Computed values

formula	symmetry	theory	average volume per atom [A^3/atom]
Al<sub>3</sub>B<sub>5</sub>N<sub>8</sub>	P3m1	PBE+D3(BJ)	9.7